silicon (Si), complex formed by the Ni interstitial and a substitutional Zn dopant, charge -1, spin 1/2, about Cs symmetry, nucleus: Si with 1 Ni at 2.30 Å and 4 Si at 2.35 to 2.45 Å, 2.3 Å from the atom with the most spin / r2SCAN on HSE06 geometries (remark: the isotropic part lacks core polarization) / isotropic ²⁹Si hyperfine coupling a: -14.7 MHz / axial ²⁹Si hyperfine coupling b (A∥ = a + 2b): -8.75 MHz
4H-SiC in P63mc, B on Si's site next to vanadium (V, which isn't a vacancy) on Si's site, 4H polytype, charge -1, spin 1/2, on the hexagonal site of Si and the quasi-cubic site of Si, about C1 symmetry, nucleus: Si with 4 C at 1.87 to 1.90 Å, 3.2 Å from the atom with the most spin / DD-PBE0 on HSE06 geometries (remark: the isotropic part lacks core polarization) / isotropic ²⁹Si hyperfine coupling a: -28.6 MHz / axial ²⁹Si hyperfine coupling b (A∥ = a + 2b): -1.82 MHz